Computed values

* rhombohedral Sb2SSeTe (R3m), neutral antisite S on the Sb sublattice (S_Sb) (6-fold site), 35-atom cell, μi = μi(pure element): PBE+D3(BJ) defect formation energy 1.70 eV